First-principles data

NH3(ads) on Ru(0001) at a preadsorbed hfac coverage of 1.3 nm⁻², 1.59 nm² cell, hfac: hexafluoroacetylacetonate
functional: rev-vdW-DF2
nearest surface Ru distance from adsorbate N: 2.17 Å
r_max(N–H), adsorbate-internal bonds: 1.03 Å

hexagonal La2O3 (space group P-3m1), Si on La's site next to Sr on La's site, charge +1, spin 1/2, about C1 symmetry, nucleus: Sr with 6 O at 2.40 to 2.78 Å, part of the defect, 5.51 Å from the atom with the most spin
functional: HSE06 hybrid DFT
remark: a lower, rearranged state exists
nuclear quadrupole coupling constant of ⁸⁷Sr: 82.3 MHz
quadrupole asymmetry parameter: 0.09
N↑ − N↓ in the atom's Voronoi cell: 0.000 electrons

first intermediate on the reaction path for Zr–O cleavage by HF2⁻(aq) in ZrO2 modeled as the Zr(OH)3-OZr(OH)3 cluster, 1 further explicit water, etchant at 1 mol/L, a path on which the metal first binds the new group; at this point: with the bond whole and a new group other than water on the metal
functional: ωB97M-V/SMD//B3LYP-D4
WBI of the Zr–O bond to the leaving group: 0.89
partial charge on the central Zr from IAO population analysis: 1.80 e
IAO charge q(O) of the leaving atom: -0.84 e
WBI(Zr–F, new bond): 0.66

Si(100)-(2×1), with one Cl on each dimer atom, surface Cl atom (bonded to C of the adsorbate; 2.0 Å above the adsorbate-free surface's top heavy atom) beside reacted C2H2 (turned into C2H2Cl (with Cl from the slab, on Si)), coverage 0.85 per nm²
functional: HSE06 ΔSCF on r²SCAN+rVV10 geometries
remark: other products may be lower
Cl 2p3/2 binding energy (referenced to the vacuum level of the adsorbate-free surface, calibrated to one measured line): 205.22 eV

rearranged form of amorphous SiO2 with F, one impact of a neutral 15 eV Ar atom, incident along the normal, aimed at a point 0.1 Å from the highest atom, which is F, on a line that passes 0.10 Å from F 0.8 Å above the top and 1.02 Å from Si 0.4 Å below the top, slab at 0 K, at the moment of the greatest force on the projectile
functional: r²SCAN molecular dynamics
remark: one trajectory, not a mean; a learned potential made the glass
force experienced by the projectile: 20.7 eV/Å
distance r from the incident particle to the nearest F atom: 1.68 Å
projectile depth coordinate measured from the host's highest atom (positive into the solid): -2.29 Å

V2N (space group P-31m, #162), Li diffusion via vacancies, on V's site, paired with a vacancy of V
functional: RPBE on r²SCAN geometries
remark: not checked against measurements; a structure wasn't relaxed in its final electronic state
binding energy of the solute–vacancy pair (positive values mean binding): 0.44 eV

Mg3CdTe4 (space group P-43m), C on Cd's site, an ordered alloy, with the pure elements as reservoirs
functional: HSE06 hybrid DFT
remark: not checked against measurements
formation energy (charge -2, Fermi level at VBM): 11.01 eV

reaction Al(EtCp)(CH3)2* → Al(CH3)2* + (EtCp)* on Al-terminated Ni2Al3(10-11)
functional: harmonic transition-state theory on r²SCAN+rVV10//rev-vdW-DF2
remark: the same calculation in rev-vdW-DF2 missed its lab check on barriers; an adsorbate's ring lies on the surface, and has nearly left its metal
log10 of the forward rate constant in s⁻¹ at 200 °C: 11.5
log10 of the forward rate constant in s⁻¹ at 300 °C: 11.5
log10 of the forward rate constant in s⁻¹ at 400 °C: 11.5

clean Si0.5Ge0.5(100) p(2x2) slab with tilted dimers, one impact of a neutral 35 eV Ar atom, incident along the normal, aimed at a point 0.1 Å from the highest atom, which is Ge, on a line that passes 0.09 Å from Ge at the top and 1.84 Å from Ge 1.7 Å below the top, slab at 0 K, depths below the host's highest atom, negative above it
functional: r²SCAN molecular dynamics
remark: one trajectory, not a mean
potential energy change ΔV at 85.1 fs along the trajectory: 13.83 eV
potential energy change ΔV at 461.9 fs along the trajectory: 13.07 eV

monoclinic HfO2 (space group P21/c), Al on Hf's site next to a vacancy of O, on the O site with 3 Hf neighbours at a mean 2.08 Å, net spin 1 μB at charge +2 and 0 μB at charge +1, in a metastable form at charge +1
functional: DD-r²SCAN
mass-weighted structural difference ΔQ = (Σ m_i ΔR_i²)^½ between charge states +2 and +1: 5.19 amu^½ Å
largest atomic displacement between the +2 and +1 charge states: 0.51 Å

AuAl2 (space group Fm-3m, #225), Ge in solid solution, rich limits set by the pure elements or spontaneous vacancies, ignoring other compounds
functional: PBEsol on r²SCAN geometries
remark: the same calculation in r2SCAN missed its lab check
Q (V_Al mechanism, equilibrium, Au-rich, from the most stable site): 1.97 eV
Al-rich equilibrium activation enthalpy of diffusion via V_Al, with its most stable site as the zero of energy: 3.42 eV

Al(CH2CHCH2) surface species on a NiAl(100) slab with aluminum termination
functional: rev-vdW-DF2
remark: some starts fell apart, so it may be short-lived
net Bader charge of the adsorbate: -1.88 e
work-function difference between the surface with and without the adsorbate, one adsorbate per 1.0 nm²: -0.15 eV
top harmonic vibrational frequency of the adsorbed species: 2943 1/cm

bare cubic TaN(100), distorted, etch step O2(g) → 2 O (each on 1 Ta) (O2 breaking its O-O bond), 1.54 nm² cell
functional: rev-vdW-DF2//r²SCAN+rVV10
remark: not checked against measurements; its electronic state is in doubt; the ideal slab's distortion is peculiar to this cell
ΔE_ads before reaction (negative if bound): -3.93 eV
ΔE from the separated reactants to the product: -7.87 eV

TiN(111) terminated by a full O layer in the next N positions, with H bound to one O in three, band of the rock of CH3 bonded to Si (mixed with the antisymmetric Si-C stretch of CH3 bonded to Si; the 2nd highest in wavenumber of 3 such; 2 modes per cell) at the reacting site after the step O-H* + SiMe3(NMe2) → O-SiMe3* + HNMe2, 0.9 nm² cell
functional: r²SCAN+rVV10
remark: an idealized termination; the product may have lower forms
fraction of the band's vibrational character from the assigned motion: 57 %

RhAl (space group Pm-3m, #221), Ni-for-Rh substitution (Ni_Rh), rich limits set by the pure elements or spontaneous vacancies, ignoring other compounds
functional: r2SCAN meta-GGA
remark: not checked against measurements
Ni impurity formation energy in the Rh-rich limit, referenced to bulk Ni: 1.14 eV
Ni impurity formation energy in the Al-rich limit, referenced to bulk Ni: -0.65 eV

diamond-cubic Ge (space group Fd-3m, #227), Sb-vacancy complex (Sb_Ge–v_Ge), at the measured lattice, charge -1, spin 1, about C3v symmetry, nucleus: Ge with 4 Ge at 2.45 to 2.46 Å, 4.24 Å from the atom with the most spin, mean of 3 alike
functional: DD-PBE0 on HSE06 geometries
remark: the ground state is unsure; probably depends on the cell's size
N↑ − N↓ in the atom's Voronoi cell: 0.022 electrons

NH2/NH-terminated β-Si3N4(10-10) (4.5 NH2 nm⁻², 4.5 NH nm⁻²), band of the antisymmetric N-C stretch of CH3 bonded to N (3 modes per cell) at the reacting site after the step N-H* + Hf(NMe2)4 → N-Hf(NMe2)3* + HNMe2, 1.3 nm² cell
functional: DFT (PBEsol)
remark: the product may have lower forms
mean bond distance of the stretching bonds: 1.441 Å

Cu (space group Fm-3m, #225), substitutional Mg-P pair (both on Cu sites), 108-site supercell
functional: PBEsol on rescaled r²SCAN geometries
remark: not checked against measurements; only an order of magnitude, with no vibrational entropy
log10 of the equilibrium association constant K = [XY]/([X][Y]) in dilute solution at 100 °C (pair and free-solute concentrations per host atom): 1.8
log10 of the equilibrium association constant K = [XY]/([X][Y]) in dilute solution at 400 °C (pair and free-solute concentrations per host atom): 1.7

4H-SiC, vanadium-for-Si substitution, 4H polytype, quasi-cubic (k) Si site, charge -1, 2 unpaired electrons
functional: r²SCAN + T-matrix
remark: not checked against measurements; the defect's scattering is probably a little low; a charged defect's resonance can depend on the cell's size; leaves out scattering by the defect's spin or reorientation
lowest phonon scattering resonance frequency (sharp or broad) from phase-shift analysis: 5.2 THz

amorphous Si2N2O with one added Sn atom, charge +1, Fermi level at mid-gap, mean over cells' lowest sites
functional: r2SCAN meta-GGA
remark: not checked against measurements; a learned potential made the glass; the guest binds to a flaw of the glass in some cells
solution energy referenced to bulk Sn: 2.57 eV
E_sol (ref. free Sn atom): -0.56 eV

a bilayer of BiTeI (Te-Bi-I from the bottom) in AbC AcB stacking, sites lettered from the bottom, anions in capitals
functional: DFT-LDA
remark: not checked against measurements
energy of the valence band top measured from the vacuum level above: -5.928 eV
conduction band minimum relative to the top vacuum level: -4.742 eV

inward diffusion of C at the Al/Ru-terminated RuAl(110) surface, 1.3 C atoms/nm², from its most stable site up to 2.15 Å deep to that 2.15 to 4.3 Å deep
functional: RPBE + harmonic transition-state theory on rescaled rev-vdW-DF2 geometries and vibrations
remark: not checked against measurements
log₁₀(k/s⁻¹) at 200 °C: -3.3
log₁₀(k/s⁻¹) at 300 °C: -0.4
log₁₀(k/s⁻¹) at 400 °C: 1.6

Co-site Si at the commensurate B20 CoSi(001)/TiN(111) heterointerface, N-terminated on the TiN side, one antisite atom per 1.15 nm², matched at 6:15 surface cells, rotated by 0°, TiN strained by 1.5% and -2.4%
functional: r2SCAN meta-GGA
remark: not checked against measurements; an idealized interface, with no sites tried inside the TiN; r2SCAN probably overstates its magnetism; may not be fully relaxed; the host has moments that may be an artifact; the interface was relaxed in a higher electronic state
surface segregation energy E_seg^surf relative to the antisite in bulk CoSi, antisite on the CoSi fracture surface (negative if bound): -2.13 eV

a-In–Ga–Zn–O with cation ratio In:Ga:Zn = 3:2:1, O atom (bonded to 2 In and 1 Ga; 3.13 Å from the defect) at interstitial H (charge -1; as H on metal; nearest metals In at 1.8 Å, Ga at 2.4 Å, Ga at 2.9 Å, In at 2.9 Å and Zn at 3.0 Å)
functional: r2SCAN meta-GGA
remark: not checked against measurements; a learned potential made the glass; usually not the lowest form at this charge; without the cell's charged background, about 0.2 eV higher per unit of positive charge; with the core hole its sign may differ
initial-state oxygen 1s core-electron binding energy minus its mean value in the film without defects: -0.82 eV
initial-state contribution to the O 1s binding energy shift, referenced to the same atom with no defect present: -0.07 eV